Calculations on V_O–2H complex near the interface of a-HfO₂ on a-InGa₃Zn₂O₈ (in the amorphous InGa₃Zn₂O₈, 1.4 Å away from interface 1) with HISS (remark: one site in one model; one charge is only metastable; the passivant doesn't stay bonded at the defect; includes a wider rearrangement of the stack; the same calculation in HSE06 missed its lab check) yield a transition level above valence band of amorphous InGa3Zn2O8 (+4/+3) of 6.48 eV.